compound & space group & system & method & quadrupolar coupling constant C$_{Q}$ for nitrogen-14 [MHz] & N↑ − N↓ in the atom's Voronoi cell [electrons] \\
\hline
wurtzite AlN & P63mc & Li on Al's site next to Ti on Al's site, charge 0, spin 1/2, about Cs symmetry, nucleus: N with 3 Al at 1.89 Å and 1 Li at 2.34 Å, with the most spin & r2SCAN on HSE06 geometries & 4.98 & 0.683 \\
cubic Y2O3 & Ia-3 & F on O's site next to N on O's site, charge +1, spin 1/2, about C1 symmetry, nucleus: N with 4 Y at 2.31 to 2.48 Å, part of the defect and with the most spin & r2SCAN on HSE06 geometries & 6.31 & 0.843 \\